Calculated properties

| compound | space group | system | functional | remark | result |
|---|---|---|---|---|---|
| O vacancy with added 2 H near the interface of SiO2 on the polar faces of 4H-SiC | - | 5.0 Å from interface 1 on the amorphous SiO2 side, Si-face (0001) 4H-SiC/SiO2 interface | HISS | one site in one model; the passivant doesn't stay bonded at the defect; the same calculation in HSE06 missed its lab check | trap energy ET − EV for the +2/0 transition, with EV of 4H-SiC 0.08 eV |
| low-cristobalite SiO2 (101) facet terminated by single silanols at 4.9/nm² | - | B atom (in a molecule with no bond to the surface; bonded to 3 O) of intact adsorbed B(OEt)3, areal coverage of 0.61 per square nanometer | r2SCAN ΔSCF on r2SCAN+rVV10 geometries | its lab check passed, but had no case like this | B 1s binding energy (referenced to the vacuum level of the adsorbate-free surface, calibrated to one measured line) 198.57 eV |
| Al3Hf | #139 | freestanding 0.81-nm-thick (101)-oriented thin film, D0₂₂ phase, N = 9 layers, Al-terminated both sides, cut at 0.90 Å above the next Al layer, 300 K, j ∥ [1-1-1] | PBEsol on rescaled r2SCAN geometries | not checked against measurements; partly reconstructed from the ideal cut | ballistic electrical conductance per unit transverse length 3.12 G₀/nm; ballistic electrical conductance divided by cross-section area 0.300 ×10¹⁵ S/m²; ballistic conductance per unit area normalised by its bulk value 0.619; σ/σ_bulk (same constant τ) 0.478 |
| V_O–H pair near the SiO2/GaN(1-100) heterointerface | - | 0.7 angstroms inside the SiO2 (amorphous) from interface 1 | r2SCAN meta-GGA | one site in one model; not checked against measurements | binding energy with respect to atomic H (positive = exothermic binding), q = +1 → +1 3.57 eV; binding energy with respect to free atomic hydrogen (positive if favorable) for a Fermi level at the GaN valence band edge 3.57 eV; binding energy with respect to free atomic hydrogen for a mid-gap Fermi level in GaN (positive means favourable) 3.05 eV; binding energy with respect to free atomic hydrogen for a Fermi level at the GaN conduction-band edge (positive means favourable) 1.87 eV |